Computed values

Task: estimate the rev-vdW-DF2//r²SCAN+rVV10 result for bis(cyclopentadienyl)dimethylhafnium adsorbed on a full inhibitor layer of bis(dimethylamino)dimethylsilane (bound by SiMe2(NMe2)2 → SiC4H12N* + C2H6N*; 1.3 per nm²) on clean W(110) surface (in-plane cell area 1.48 nm²) (remark: not checked against measurements).
Answer: non-dissociative adsorption energy (negative if bound) -0.64 eV